Calculated properties

Q: What does DFT-r2SCAN give for Si: the Si(001) surface with 1 B, 2 P and 1 H added, structure ad3d8c?
A: The energy referenced to the starting point is -2.04 eV.